First-principles data

Task: estimate the r2SCAN meta-GGA result for GaOsO4 in P21/c (biaxially strained by -1% in the (100) plane).
Answer: largest Os–ligand distance in the first coordination shell 1.975 Å and out-of-plane strain normal to (100) 0.787 %

Task: estimate the r2SCAN meta-GGA result for Al4OsLa in Pmma (biaxially strained by +1.2% in the (010) plane).
Answer: largest Os–ligand distance in the first coordination shell 2.645 Å and out-of-plane strain normal to (010) -0.843 %